Crystal, System, Functional, Remark, "Gibbs energy of the first transition state relative to the separated reactants (Si-O forms and H transfer, 25 °C) [kJ/mol]"
aqueous oxidation of the Si-H bond of Si(OSiH3)2(SiH3)-H (a cluster model of silicon's native oxide) by H2O2, "stepwise oxidative pathway, 1 M etchant, 3 added explicit waters", r²SCAN-D4/SMD//B3LYP-D4, "this method missed its lab check; in ωB97M-V/SMD it lies below a neighboring minimum, so is no barrier from that side", 49.6